Simulation summary

compound; symmetry; functional; result
tetragonal barium molybdenum selenide (BaMoSe₄); I4₁/a, No. 88; HSE; calculated smallest direct gap 1.317 eV
tetragonal Pt-Ni compound Pt₈Ni; I4/mmm, No. 139; GGA-PBEsol; softest optical mode frequency at q = 0 (negative if unstable) 96.26 cm⁻¹